First-principles data

Task: estimate the LDA (VWN) result for Nb2CSi (P6_3/mmc).
Answer: electronic DOS in a window of about ±0.2 eV centered on the Fermi energy 0.356 states/eV per atom

Task: estimate the rev-vdW-DF2 result for ScAlRh2 (Fm-3m) (remark: without LO-TO splitting).
Answer: top zone-centre optical mode 296 cm^-1

Task: estimate the r²SCAN result for HfMoN2 (Pnnm).
Answer: formation energy -1.03 eV/atom

Task: estimate the HSE06 result for SrPtAl2 (R-3m).
Answer: formation energy -0.80 eV/atom

Task: estimate the r²SCAN result for Al2AsSb (R3m) (under uniaxial strain of -1% in the [11-20] direction).
Answer: cell parameter a 4.191 Å, lattice parameter c 20.63 Å, density 4.004 g/cc, average nearest-neighbour interatomic distance 2.514 Å, shortest As nearest-neighbour distance 2.463 Å and distance from arsenic to the furthest atom in its first coordination sphere 2.532 Å

Q: What does DD-RSH-CAM give for Te4Sb3AsCl4 (Cm) ((001)-plane biaxial strain: -3%, cell clamped out of plane)?
A: The calculated smallest direct gap is 1.181 eV.

Task: estimate the r²SCAN result for CdZn2Te3 (Cc) ((001) biaxial strain, ε = +1.5%) (remark: without LO-TO splitting).
Answer: top zone-centre optical mode 171 cm^-1

Q: What does r²SCAN give for HfRuRhGa (F-43m) ((001) biaxial strain, ε = +4.5%)?
A: The minimum optical phonon frequency ω_min at the Γ point (imaginary modes negative) is 140.9 cm^-1.